[DFT-r2SCAN] La₃RhGa₃Ge₂ [P6̄2m, hexagonal]: Rh–Ga nearest-neighbor distance = 2.72 angstrom, Ga–Ge nearest-neighbor distance = 2.94 angstrom, La–Rh nearest-neighbor distance = 2.96 angstrom